With r2SCAN, we obtain for Ti4Fe3Ru (space group P4/mmm) a second-order elastic constant C11 of 430 GPa, a second-order elastic constant C12 of 100 GPa, a second-order elastic constant C13 of 102 GPa, a second-order elastic constant C33 of 427 GPa, a second-order elastic constant C44 of 90.3 GPa and a second-order elastic constant C66 of 92.9 GPa.
With r2SCAN, we obtain for orthorhombic TaW intermetallic (space group Cmme) a second-order elastic constant C44 of 97.7 GPa, a second-order elastic constant C55 of 120 GPa and a second-order elastic constant C66 of 68.8 GPa.
Calculations on cubic ordered Mg₀.₇₅Hg₀.₂₅S (space group P-43m) with r2SCAN yield a modulus of rigidity of 19.3 GPa, a modulus of elasticity of 52.2 GPa, a Poisson's ratio of 0.35, a mass per unit volume of 3.56 g cm⁻³, an inverse volume compressibility of 59.3 GPa and an A^U of 1.3.
Calculations on cubic Y₄IrAl₁₂ intermetallic (space group Im-3m) with r2SCAN yield a ratio of absorption cross-section to particle volume for a small sphere suspended in water at wavelengths of 400 to 700 nm of 13 μm²/μm³ and a ratio of absorption cross-section to particle volume for a small sphere suspended in water at wavelengths of 700 to 1350 nm of 4.6 μm²/μm³.
With r²SCAN + SOC, we obtain for orthorhombic barium zinc arsenide BaZn₂As₂ (space group Fddd) a spin splitting of the valence band of 0.00 meV, a valence-band spin-splitting constant of 0.00 eV Å, a spin splitting ΔCB of 0.00 meV and a k-linear conduction-band spin-splitting coefficient of 0.00 eV Å.
With r²SCAN+rVV10, we obtain for monoclinic barium silver tantalum selenide BaAgTaSe₄ (space group P2₁/m) a heat of formation of -1.10 eV atom⁻¹.
Calculations on Sc3RhAg (space group Cmcm) with r2SCAN yield a bulk resistivity times mean free path along the axis where the product is largest of 28.7 ×10⁻¹⁶ Ω m² and a transport spin polarization of -5 %.
With r2SCAN, we obtain for HfPdAl (space group P-62c) a heat of formation of -0.77 eV atom⁻¹.
Calculations on monoclinic Fe₃ZnCa₄Si₈O₂₄ (space group P2) with r²SCAN+U yield a saturation magnetisation μ_0M_s of 0.10 T.
Calculations on GeNTe (space group Cm) with r²SCAN+rVV10 shifted to the HSE06 gap yield a calculated energy difference ΔE (absorption onset minus band gap) of 0.80 eV, a lowest photon energy with direct absorption coefficient α_dir ≥ 10 μm⁻¹ of 2.62 eV, an α_dir(589 nm) of 0.00 per μm and an ideal solar cell efficiency for a 0.5 μm thick absorber with direct absorption only of 9.4 %.
With r2SCAN, we obtain for monoclinic magnesium cadmium oxide Mg₅CdO₆ (space group C2/m) a Vzz at the Cd nucleus of 2.05 ×10²¹ V/m² and a (Vxx − Vyy)/Vzz at the Cd site of 0.56.
With r2SCAN, we obtain for hexagonal GaV₄GeC₂ (space group P-6m2) a modulus of rigidity of 123 GPa, a modulus of elasticity of 305 GPa, a Poisson's ratio of 0.24, a mass per unit volume of 6.54 g cm⁻³, an inverse volume compressibility of 195 GPa and an A^U of 0.33.
With r2SCAN, we obtain for Y2FePdC (space group P4/mmm) an Y 4d orbital occupancy per atom of 2.0, a DOS-weighted average of E − EF over occupied Y 4d states of -2.24 eV, a Fe 3d orbital occupancy per atom of 6.7, a DOS-weighted average of E − EF over occupied Fe 3d states of -2.20 eV, a Pd 4d orbital occupancy per atom of 9.3 and a DOS-weighted average of E − EF over occupied Pd 4d states of -2.96 eV.
With r2SCAN, we obtain for monoclinic InCu₂SeS₂ (space group Cc) (remark: metallic, and in good metals electrons carry most of the heat) a carrier thermal conductivity at 300 K according to the Wiedemann–Franz law of 20 W/mK, a B/G of 3.19, a longitudinal sound velocity vL of 4.53 km s⁻¹, a transverse sound velocity of 2.13 km s⁻¹, a vm of 2.40 km s⁻¹, a Debye temperature (ΘD) of 259 K and an amorphous limit of the lattice thermal conductivity of 0.65 W/mK.
With r²SCAN+rVV10 shifted to the HSE06 gap, we obtain for rhombohedral GdHIF (space group R-3m) a static index of refraction (electronic only) of 2.07, a high-frequency dielectric constant ε∞ of 4.27, a refractive index n (λ = 589 nm) of 2.12, a Δn (long-wavelength limit) of 0.041, a Δn(589 nm) of 0.046 and a constringence of 30.
With HSE06, we obtain for monoclinic silver neptunium sulfide Ag₅NpS₅ (space group C2/m) a calculated band gap Eg of 0.00 eV.